DFT results

Mo3Si (Pm-3n), interstitial B, most stable site, B next to 1 Si and 4 Mo by r2SCAN meta-GGA -> energy quantum of the softest of the three localised boron vibrations with the host held fixed 44 meV, energy quantum of the second-highest of the three localised boron vibrations with the host held fixed 59 meV, ħω_max of the three B modes (fixed host) 128 meV